Computed values

According to GGA-PBEsol, trigonal GaAl3As2Bi2 in P3m1, no. 156 has a bulk elastic modulus of 53 GPa.
At the PBEsol+U level, LaLuCu2O2Te2 in P4mm shows a bulk elastic modulus of 79 GPa.